{"compound": "Mo2 Nb1 Ti1", "space_group": "Imm2, no. 44", "system": "-2.25% biaxial strain parallel to (001)", "method": "GGA-PBE", "maximum distance from Ti to its first-shell neighbors [angstrom]": 3.190, "ε_⊥ (normal to the (001) plane) [%]": 2.220}
{"compound": "ordered Hf0.375Zr0.375Ti0.25O2", "space_group": "C2, no. 5", "system": "+1% biaxial strain parallel to (010)", "method": "GGA-PBE", "maximum distance from Ti to its first-shell neighbors [angstrom]": 1.911, "ε_⊥ (normal to the (010) plane) [%]": -0.742}